Simulation summary

WTaSe3S [#6] (+0.75% biaxial strain in the (001) plane) was studied in rMS-RPBEl, where its density of states within about 0.2 eV of the Fermi energy equals 0.465 states/eV per atom.